Calculated properties

compound & space group & system & theory & remark & result \\
\hline
a regular Al-O bond near the interface of Al2O3 on Ga-terminated GaAs(001) & - & 1.2 Å into the amorphous Al2O3 from interface 1, the upper cation-terminated (001) face of GaAs against Al2O3, total charge 0, reaction: Al-O + HF → Al-F + H-O & DFT (r2SCAN) & one path at one site in one model; the bonds that change differ from those named; may include a change elsewhere in the stack; the start is hardly a minimum; only H's modes are counted; not checked against measurements & ZPE(TS) − ZPE(initial state), H isotope -0.031 eV; zero-point vibrational energy (ZPVE) correction to the forward barrier height, deuterium case -0.022 eV; ΔZPE‡_rev (H) -0.050 eV; zero-point shift of the backward barrier, ²H -0.036 eV; zero-point energy contribution to ΔE of reaction, with hydrogen 0.020 eV; zero-point energy contribution to ΔE of reaction, with deuterium 0.014 eV \\
dangling bond on twofold Al-coordinated O with H added near the interface between amorphous Al2O3 and a MoS2 monolayer & - & d_int = 1.7 Å (in a-Al2O3, from interface #1) & HSE06+D3(BJ) & one site in one model; a lower structure may be missing; not checked against measurements & binding energy (positive if bound) relative to interstitial H 6.5 Å into the amorphous Al2O3 (Fermi level at the VBM of monolayer MoS2) 1.34 eV; binding energy (positive if bound) relative to interstitial H 6.5 Å into the amorphous Al2O3 (Fermi level at mid-gap of monolayer MoS2) 1.49 eV; binding energy (positive if bound) relative to interstitial H 6.5 Å into the amorphous Al2O3 (Fermi level at the CBM of monolayer MoS2) 1.49 eV \\
aqueous [Ru(C3H4N2)(H2O)5]²⁺ & - & octahedral, singlet, ligand bound by 1 ring N, protonated at ring N; ligand, in any protonation state: imidazole & ωB97M-V/SMD//B3LYP-D4 with no outer waters & - & highest occupied orbital eigenvalue εH -8.126 eV; E_LUMO (possibly a diffuse state) 0.404 eV; continuum solvation energy -829.9 kJ/mol; dipole moment (origin at the center of mass) 7.03 D \\
hydroxylated β-Ga2O3(010), with 5.8 terminal OH and 5.8 bridging OH per nm² & - & band of the O-H stretch of hydrogen-bonded OH bonded to two Ga (the highest in wavenumber of 4 such; 2 modes per cell), 1.4 nm² cell & rev-vdW-DF2 & such values missed their lab check in r2SCAN+rVV10 & harmonic freq. (intensity-weighted avg.) 3350 cm-1 \\
hexagonal wurtzite ZnO(0001) surface hydroxylated with 5.6 bridge-bonded OH per nm² & - & reaction O-ZnEt* + H2O → O-Zn(OH)* + C2H6 (co-reactant's ligand exchange; following O-H* + ZnEt2 → O-ZnEt* + C2H6; the grafted Zn is bonded to one O and one OH of the surface), 1.08 nm² supercell & transition-state theory on rev-vdW-DF2//r2SCAN+rVV10 & r2SCAN+rVV10 missed its lab check on barriers; the barrier may be largely the molecule's release from another site; the polar slab has an unscreened field & log10 of the rate coefficient in s⁻¹ for crossing the barrier out of the adsorbed state at 400 °C 5.3 \\
dissociation of adsorbed CH3CH2OH into adsorbed CH3CHOH and H on Ru(0001) at an EtCp precoverage of 1.9 nm⁻² & - & supercell area of 1.59 nm² & rev-vdW-DF2 & - & length of the breaking C-H bond in the transition state 1.49 Å; ν_imag of the transition state (magnitude, slab frozen) 947 cm-1; q_ads(TS), net Bader charge -0.18 e; E_ZPE(TS) − E_ZPE(IS) -0.18 eV \\
PH3 adsorbed on hydroxylated α-cristobalite SiO2(101) with 4.9 single Si–OH groups per nm² & - & molecular adsorption, coverage 0.61 nm⁻² & RPA@PBEsol//r2SCAN+rVV10 & not checked against measurements & energy of adsorption, negative when adsorption is favorable -0.26 eV \\
supported Cu_2 cluster on 1L PtSe2 (1T polytype) & - & unreacted adsorbed state & r2SCAN+rVV10 & this method missed its lab check & energy of the heaped or upright form less the flat-lying form 0.53 eV \\
CuAl2 & I4/mcm, tetragonal & He at an interstitial site (He_i), lowest-energy site, He coordinated by 2 Al, host Al pushed off lattice sites & DFT (r2SCAN) & - & He Bader charge -0.15 e; volume of the He atom's Bader basin 5.9 Å3 \\
amorphous InGaZnO4 of low density (5.24 g/cm³) & - & In atom (bonded to 5 O; 3.98 Å from the defect) at an O vacancy holding one H (charge -1; as H on metal; the missing O was bonded to 2 Ga and 1 Zn; nearest metals Zn at 1.5 Å, Ga at 1.7 Å, Ga at 2.1 Å, In at 3.3 Å and In at 3.8 Å) & DFT (r2SCAN) & not checked against measurements; a learned potential made the glass; metals trap two of the electrons, and in HSE06 such forms are almost never as stable as charge +1; without the cell's charged background, about 0.2 eV higher per unit of positive charge; with the core hole its sign may differ & In 1s binding energy shift in the initial-state approximation, relative to the In mean in the pristine film -0.01 eV; initial-state In 1s core-level binding energy shift relative to the same atom in the defect-free structure 0.10 eV \\
aqueous half-reaction [RuF(OH)(H2O)4]²⁺ + H⁺ + e⁻ ⇌ [RuF(H2O)5]²⁺ & - & - & r2SCAN-D4/SMD//B3LYP-D4 with no outer waters & the same calculation in ωB97M-V/SMD missed its lab check; the method's mean absolute error on like measurements is 0.26 V & standard reduction potential vs. SHE 0.80 V \\
bare GaAs(110) & - & surface Ga atom (bonded to 3 As, and to O of the adsorbate; 0.5 Å below the adsorbate-free surface's top heavy atom; one of 2 alike) beside reacted O3 (split into O2 (on As and Ga) and O (on Ga)), coverage 0.74 per nm² & r2SCAN on r2SCAN+rVV10 geometries & other products may be lower & Bader charge on Ga in the ground state 0.87 e; Bader charge of Ga with the core hole (hole charge included) 0.82 e; difference between the highest and lowest initial-state Ga 2p3/2 shifts of like atoms 0.18 eV \\
antipolar Pbca phase of ZrO2 with 6.25% Ti substitution on the cation sublattice & - & lattice-matched to the polar phase's (111) plane under -3% biaxial strain, own minimum-energy orientation, cation disorder from a single Zr30Ti2O64 SQS & HSE06 on r2SCAN+rVV10 geometries & not checked against measurements & calculated electronic band gap (counting any defect levels) 4.8 eV \\
gaseous Nb(NEt2)3 & - & name: tris(diethylamido)niobium & ωB97M-V//ωB97X-D3(BJ) & - & proportion of Nb 4d character in the vertically ionised molecular orbital 78 %; proportion of N 2p character in the vertically ionised molecular orbital 7 %; proportion of Nb 5s character in the vertically ionised molecular orbital 7 %; rms radius of the orbital vacated by ionization without geometry relaxation 1.6 Å \\
pristine amorphous Al2O3 & - & reaction HfCl4 → HfCl3* + Cl* (dissociative adsorption), cell area 1.11 nm² & r2SCAN+rVV10 & not checked against measurements; one patch of a glass that a learned potential made & adsorption energy prior to reaction (negative values indicate binding) -3.14 eV; E_rxn of the product vs. separated reactants -3.30 eV \\
Al6Re & Cmcm, orthorhombic & Re vacancy (V_Re) & PBEsol + dilute-defect thermodynamics with r2SCAN vibrations & the same calculation in r2SCAN missed its lab check on diffusion in compounds & log10 ceq (per lattice site) at 400 °C, stoichiometric composition -10.9; lg cd at thermal equilibrium, 400 °C, +0.2 at.% Al off stoichiometry, cd per lattice site -4.0; lg cd at thermal equilibrium, 400 °C, +0.2 at.% Re off stoichiometry, cd per lattice site -18.6 \\
Al0.67Sc0.33N with 8.33% cation-site Ga doping in the layered-hexagonal (h-BN-type) phase, layers held planar & - & epitaxially strained to the (0001) plane of the wurtzite phase at +3% biaxial strain, single Al28Sc16Ga4N48 SQS & DFT (PBEsol) & not checked against measurements & a-axis length 3.369 Å; lattice constant c 4.375 Å \\
gas-phase reaction MoO2Br2 + SiF(OSiH3)3 → MoO2BrF + SiBr(OSiH3)3 & - & second reactant: a molecular model of a fluoride; surface modeled: silica & ωB97M-V//ωB97X-D3(BJ) & - & Eckart κ(T) for the highest transition state at T = 100 °C 1; Eckart κ(T) for the highest transition state at T = 200 °C 1; Eckart κ(T) for the highest transition state at T = 300 °C 1; Eckart κ(T) for the highest transition state at T = 400 °C 1 \\
wurtzite AlN with 33.3% In on the cation sublattice & - & (0001) film, biaxial strain ε = +2%, one quasi-random cation arrangement in an Al32In16N48 cell & DFT (r2SCAN) & the same calculation in r2SCAN+rVV10 missed its lab check & kt² 8.5 % \\
gaseous S2F2⁺ & - & doublet, cation of: disulfur difluoride & ωB97X-D3(BJ) & - & S-F bond distance 1.557 Å; S–S distance 1.958 Å \\
HfZrO4 & P-1, triclinic & Ti incorporated on the Zr sublattice (Ti_Zr), chemically ordered alloy & DD-RSH-CAM & this charge state isn't settled & minimum Ti–O interatomic distance in charge state +2 1.90 Å; off-center distance of the Ti dopant, charge state +2 0.27 Å; minimum Ti–O interatomic distance in charge state 0 1.86 Å; off-center distance of the Ti dopant, charge state 0 0.11 Å; minimum Ti–O interatomic distance in charge state -1 2.02 Å; off-center distance of the Ti dopant, charge state -1 0.06 Å \\
clean TiN(100) surface & - & reaction MoF6 → MoF5* + F* at a full inhibitor layer of bis(dimethylamino)dimethylsilane (bound by SiMe2(NMe2)2 → SiC4H12N* + C2H6N*; 1.1 per nm²), cell footprint 1.78 nm², gas pressure set to 10 Pa & transition-state theory on r2SCAN+rVV10 & not checked against measurements; from a constrained structure, not a true saddle; its electronic state is in doubt; with estimated vibrations & common logarithm of the net per-site reaction rate in s⁻¹ at 250 °C, competition from other reactions ignored 4.2; common logarithm of the net per-site reaction rate in s⁻¹ at 400 °C, competition from other reactions ignored 4.1; common logarithm of the net per-site reaction rate in s⁻¹ at 550 °C, competition from other reactions ignored 4.1 \\
gaseous La(iPrCp)3 & - & name: tris(isopropylcyclopentadienyl)lanthanum & binary-encounter-Bethe (BEB) theory on Hartree-Fock orbitals with an ωB97M-V threshold & not checked against measurements; its ionization threshold is unsure; Hartree-Fock's electronic state may differ from DFT's & electron-impact TICS at 8 eV 0.216 Å²; electron-impact TICS at 10 eV 2.47 Å²; electron-impact TICS at 12 eV 5.05 Å²; electron-impact TICS at 15 eV 10.2 Å²; electron-impact TICS at 20 eV 22.4 Å²; electron-impact TICS at 30 eV 41.0 Å² \\
Hf0.5Zr0.5O2 (polar orthorhombic Pca2₁) doped with Mg on 6.25% of the cation sublattice and charge-balanced by vacancies on 3.12% of O sites & - & (111) film, biaxial strain ε = 0%, one quasi-random cation arrangement in a Hf15Zr15Mg2O62 cell & r2SCAN+rVV10 & not checked against measurements & εr^S (static, mean) 23.1; through-thickness static dielectric constant at fixed strain 23.7; mean high-frequency relative permittivity 4.75; ε11^S (static, a = long axis) 19.6; constant-strain static dielectric constant, b-axis component 23.7; clamped static relative permittivity along the polar axis c 25.8 \\